Computed values

| compound | symmetry | system | functional | remark | result | expt. |
|---|---|---|---|---|---|---|
| tetragonal GeO | No. 129 | - | DFT (LDA) | - | Γ-point frequency of the computational cell's topmost phonon branch 564.5 cm^-1 | - |
| monoclinic Hg$_3$Zn$_3$Se$_3$STe$_2$ | No. 8 | - | DFT-HSE06 | - | calculated band gap 0.8 eV | - |
| monoclinic MgAg$_2$Al$_2$ | No. 12 | pressure: 1.5 GPa | DFT-HSE06 | - | lowest q = 0 optical phonon frequency ν$_{opt}$ (minus sign if imaginary) 66.70 cm^-1 | - |
| tetragonal Y$_2$CoPtC | No. 123 | - | optB88-vdW | - | density of electronic states g(E) within roughly 0.2 eV on either side of the Fermi level 0.475 states/eV per atom | - |
| TaB2 | P63/mmc | - | PET-OMat-S (machine-learned potential) | - | lowest q = 0 optical phonon frequency ν$_{opt}$ (minus sign if imaginary) 85.46 cm^-1 | - |
| CuInSe2 | P3m1 | - | DFT-HSE06 | - | calculated band gap 0.0 eV | CuInSe2 (chalcopyrite, I-42d): band gap 1.04 eV |
| Na2HgS2 | I4/mmm | - | SCAN | - | electron effective mass m* 0.37 m_e | - |
| rhombohedral KNa$_2$Au$_3$As$_2$ | No. 166 | - | PET-OMAD-S (machine-learned potential) | - | formation energy from the elements -0.4 eV per atom | - |
| tetragonal CaZnGeSe$_4$ | No. 82 | - | DFT-PBEsol | - | bulk elastic modulus 21 GPa | - |
| orthorhombic Ti$_6$Mn$_3$TlIn$_2$ | No. 65 | - | MACE-MPA-0 (machine-learned potential) | doubtful: it relaxed to a cell whose proportions differ from the given one's by over 8% | G$_{VRH}$ 29.36 GPa; isotropic Young's modulus in the Voigt–Reuss–Hill (VRH) scheme 79.95 GPa; Γ-point frequency of the computational cell's topmost phonon branch 226.5 cm^-1; mixing energy relative to Ti$_2$MnIn and Ti$_2$MnTl in the P4/mmm structure 2.416 meV/atom; Hill-averaged Poisson ratio 0.362; longitudinal wave velocity of the polycrystalline aggregate 4.246 km s⁻¹ | - |
| tetragonal RuCu$_3$ | No. 139 | - | PET-MAD-S 1.6 (machine-learned potential) | - | formation energy from the elements 0.2 eV per atom | - |
| V2Co | I4/mcm | - | DFT-PBEsol | without LO-TO splitting | ω$_{max}$(Γ) 395 cm^-1 | - |
| hexagonal Ti$_3$Si$_5$ | No. 189 | - | MACE-MPA-0 (machine-learned potential) | - | cell volume per atom 15 Å^3/atom | - |
| orthorhombic HfZr$_2$Ta$_3$Mn$_6$ | No. 65 | - | DFT-PBEsol | doubtful: it relaxed to a cell whose proportions differ from the given one's by over 8% | bulk elastic modulus 207 GPa | - |
| tetragonal ZrAl$_2$Mn$_3$ | No. 123 | - | LDA (VWN) | doubtful: the result may owe much to the strain of another method's geometry | net spin moment 1.2 μ_B/atom | - |
| orthorhombic TaVNb$_2$W$_2$C$_6$ | No. 38 | - | rev-vdW-DF2 | doubtful: it includes the strain energy of another functional's geometry | mixing energy relative to TaNbWC$_3$ and VNbWC$_3$ in the I4mm structure 4.865 meV/atom | - |